With r²SCAN+U, we obtain for LiCuMg6O8 (space group Fm-3m, #225) a density ρ of 3.92 g cm⁻³.
Calculations on Be2C (space group Fm-3m) with r²SCAN+rVV10 yield a density ρ of 2.46 g cm⁻³, a signed distance to the hull of all other phases (positive above) of -282 meV atom⁻¹ and an E_coh per atom of 5.45 eV/atom. Experiment gives it a density of 2.44 g/cm³ (X-ray) and a cohesive energy of 5.12 eV per atom (cubic, atomization energy from thermochemical data at 298 K).
With r²SCAN+rVV10, we obtain for YAl3Se6 (space group P2/m, #10) a density ρ of 3.94 g cm⁻³, a signed distance to the hull of all other phases (positive above) of 184 meV atom⁻¹ and an E_coh per atom of 4.29 eV/atom.
Calculations on HfMo2Mn (space group P3m1, #156) with r2SCAN yield a density ρ of 10.55 g cm⁻³, a signed distance to the hull of all other phases (positive above) of 105 meV atom⁻¹, an E_coh per atom of 5.24 eV/atom and a N(E_F) of 0.72 per eV per atom.
Calculations on RuSiO6 (space group P-3, #147) with r²SCAN+rVV10 yield a density ρ of 3.08 g cm⁻³, a signed distance to the hull of all other phases (positive above) of 84 meV atom⁻¹ and an E_coh per atom of 5.12 eV/atom.
Calculations on Cr2WO7 (space group Cm) with r2SCAN yield a density ρ of 5.60 g cm⁻³, a signed distance to the hull of all other phases (positive above) of 287 meV atom⁻¹, an E_coh per atom of 5.43 eV/atom and a N(E_F) of 0.34 per eV per atom.
With r²SCAN+rVV10, we obtain for NbV7Te8 (space group P-3m1, #164) a density ρ of 6.71 g cm⁻³, a signed distance to the hull of all other phases (positive above) of 45 meV atom⁻¹ and an E_coh per atom of 4.41 eV/atom.
With r2SCAN, we obtain for ZrMnNi (space group Amm2) a density ρ of 7.45 g cm⁻³, a signed distance to the hull of all other phases (positive above) of 29 meV atom⁻¹, an E_coh per atom of 4.82 eV/atom and a N(E_F) of 0.61 per eV per atom.
Calculations on B2 HfN with r2SCAN yield a density ρ of 14.49 g cm⁻³, a signed distance to the hull of all other phases (positive above) of 1061 meV atom⁻¹, an E_coh per atom of 6.43 eV/atom and a N(E_F) of 0.48 per eV per atom. In experiments on HfN (Fm-3m), the density is 14 g/cm³ (theoretical density). In experiments on HfN (NaCl type, Fm-3m), the cohesive energy is 7.99 eV per atom.
Calculations on GeS3 (space group C2, #5) with r²SCAN+rVV10 yield a density ρ of 2.89 g cm⁻³, a signed distance to the hull of all other phases (positive above) of 21 meV atom⁻¹ and an E_coh per atom of 3.60 eV/atom. In experiments on GeS3 (amorphous), the density is 2.5 g/cm³.
With r2SCAN, we obtain for CeBN (space group Cmcm, #63) (no spin) a density ρ of 7.21 g cm⁻³, an E_coh per atom of 6.33 eV/atom and a N(E_F) of 0.686 per eV per atom.
Calculations on MnTiN (space group P4/nmm, #129) with r2SCAN yield a density ρ of 5.75 g cm⁻³, a signed distance to the hull of all other phases (positive above) of 35 meV atom⁻¹, an E_coh per atom of 5.49 eV/atom and a N(E_F) of 0.43 per eV per atom.
Calculations on Zr3Fe3Ga2Si (space group P-62m, #189) with r2SCAN yield a density ρ of 7.01 g cm⁻³, a signed distance to the hull of all other phases (positive above) of 78 meV atom⁻¹, an E_coh per atom of 5.08 eV/atom and a N(E_F) of 0.64 per eV per atom.
Calculations on YPtCrO5 (space group Pna21) with r²SCAN+U yield a density ρ of 7.84 g cm⁻³ and a signed distance to the hull of all other phases (positive above) of 61 meV atom⁻¹.
With r²SCAN+rVV10, we obtain for ScZrS2 (space group R-3m, #166) a density ρ of 4.73 g cm⁻³, a signed distance to the hull of all other phases (positive above) of 151 meV atom⁻¹, an E_coh per atom of 5.97 eV/atom and a N(E_F) of 0.53 per eV per atom.
Calculations on Bi3Ni3O11 (space group Pn-3, #201) with r2SCAN yield a density ρ of 8.95 g cm⁻³, a signed distance to the hull of all other phases (positive above) of -2 meV atom⁻¹ and an E_coh per atom of 4.12 eV/atom.